DFT results

crystal & system & method & remark & reaction energy per added molecule (on going from 3.64 to 4.55 per nm², negative if favourable) [eV] & reaction energy per added molecule (on going from 4.55 to 5.21 per nm², negative if favourable) [eV] \\
\hline
clean Cu(111) & ordered monolayer of the phosphonic acid C6H7O3P (R-PO(OH)2 → RPO3H* + ½ H2, R = phenyl) & rev-vdW-DF2 & not checked against measurements; a small difference, which magnifies errors & -1.7 & 2.0 \\